compound	case	method	shortest bond length Si-Si [Å]	longest bond length Si-Si [Å]	bond length Si-O (to the adsorbate) [Å]
bare Si(100) in the p(2×2) buckled-dimer reconstruction	surface Si atom (bonded to 3 Si, and to O of the adsorbate; 0.5 Å below the adsorbate-free surface's top heavy atom) beside intact adsorbed EtOH, adsorbed at a surface density of 0.85 × 10¹⁴ per cm²	r2SCAN+rVV10	2.35	2.39	1.89